hybrid DFT (HSE06) run on calcium metaantimonate (CaSb2O6) (space group P4/mmm) finished: density = 5.357 g/cm³, mean distance to the nearest neighbour = 2.015 Å, lattice constant a = 3.881 Å, lattice constant c = 7.813 Å, mean distance from the Sb site to its 6 nearest neighbours = 1.959 Å
SCAN0 run on C10H6Al2F4N4 (space group C2/m), cell parameters taken from C10H6Ga2F4N4 finished: calculated band gap = 5.9 eV
r²SCAN-L run on RuGe2 (space group I4/mcm) finished: volume = 16 Å³/atom
PBE0-1/3 run on Ag5Se2Cl (space group C2/m) finished: calculated smallest direct gap = 3.629 eV
SevenNet-0 (machine-learned potential) run on Ga5Al3N4P4 (space group R3m) finished: lowest optical phonon at the zone centre (negative if imaginary) = 38.11 cm⁻¹
DD-r²SCANH run on Rb2MnCl6 (space group Fm-3m), parallel spin alignment finished: magnetic moment = 0.3 μB/atom
DFT (PBEsol) run on LaFeN2 (space group P3121) finished: magnetic moment = 0.2 μB/atom
DFT (r2SCAN) run on ordered Ge0.875Si0.125 (space group P-4m2), -1% uniaxial strain parallel to [100] finished: calculated smallest direct gap = 0.721 eV
hybrid DFT (HSE06) run on orthorhombic strontium molybdate(IV), under biaxial strain of -1.6% in the (001) plane finished: density of states within about 0.4 eV of the Fermi level = 0.300 states/eV per atom, energy relative to the unstrained cell = 6.585 meV/atom, mean in-plane stress, positive in tension = -5.347 GPa
PBEsol+SOC run on Fe2AgMg3 (space group P4/mmm) finished: magnetic moment = 0.7 μB/atom
DFT (r2SCAN) run on CaMgGa2Al (space group I-4m2) finished: calculated band gap = 0.0 eV
DFT-LDA run on MgAlBr6 (space group Fm-3m) finished: density of states within about 0.2 eV of the Fermi level = 0.661 states/eV per atom
DFT (PBEsol) run on Mn2FeSi (space group P4/mmm) finished: density of states within about 0.2 eV of the Fermi level = 0.708 states/eV per atom, mean Fermi velocity = 2.403 10⁵ m/s, spin polarisation near the Fermi level = 22.23 %, largest spin moment on one atom = 1.909 μB, magnetocrystalline anisotropy (positive for an easy axis) = 0.034 meV/atom, magnetocrystalline anisotropy per volume (positive for an easy axis) = 0.486 MJ/m³
hybrid DFT (HSE06) run on K2ZrTaC6 (space group Fm-3m) finished: volume = 17 Å³/atom
r²SCAN+D3(BJ) run on β-V2O5 (space group P21/m), +2% uniaxial strain along [010] finished: hole mass (harmonic mean over directions) = 2.298 m_e, energy relative to the unstrained cell = 3.303 meV/atom, uniaxial stress, positive in tension = 4.816 GPa
PET-MAD-S 1.6 (machine-learned potential) run on Cd2Zn6S5Te3 (space group P3m1) (remark: without LO-TO splitting) finished: highest zone-center phonon = 325 cm-1